DFT results

InGaS2Te (space group Imm2); DFT-r2SCAN; average volume per atom: 29 Å^3/atom
Nb (niobium), (111)-oriented surface, 6.6 Å thick film; DFT-r2SCAN (remark: doubtful: it includes the strain energy of another functional's geometry); surface energy σ: 2.6 J/m^2 [measured: Nb (Im-3m): mean surface energy 2.1 J/m² (high temperature, near melting point)]
HfZrO₄ (HZO) (space group No. 11), (010)-oriented surface, 7.1 Å thick film; DFT-PBEsol; ionization energy: 5.9 eV
Al₅Cu₂Ag₂Ni (space group No. 8); MACE-MPA-0 (machine-learned potential) (remark: without LO-TO splitting); highest-frequency Γ mode without LO–TO splitting: 331 1/cm
Zn₆Te₂SSe₃ (space group No. 5); PBE+D3; harmonic average of the effective mass of holes over crystal directions: 0.238 m₀; Zn₂SSe–Zn₂TeSe mixing energy (P-4m2 endmembers as reference): 4.826 meV atom⁻¹
ZnN₂H₄Se (space group No. 4), neutral zinc on the selenium site (ZnSe), supercell of 32 atoms; DFT-PBEsol; mean radial displacement of the defect's first coordination shell (positive outward): 0.043 Å; greatest distance moved by any host atom: 0.224 Å
ZnMg₃O₄ (space group No. 12), (010)-oriented surface, 6.0 Å thick film; MACE-MPA-0 (machine-learned potential); surface energy σ: 1.8 J/m^2
Cd₂Mg₂Se₃Te (space group No. 156), (11-20)-oriented surface, 6.6 Å thick film; DFT-PBE; EA: 3.8 eV